DFT results

Sc4PS3 (I4/mmm) by DFT (r2SCAN) -> net magnetic moment 0.00 μB per atom